Calculated properties

Crystal, Symmetry, Theory, Result
rhombohedral Ca2LaNiPt8, R-3m, r2SCAN, C11 267 GPa; C12 126 GPa; C13 94.7 GPa; C33 256 GPa; C44 56.1 GPa; C14 8.3 GPa
Ni4PtZn3, Pmma, r2SCAN, volume per atom 12.0 Å3/atom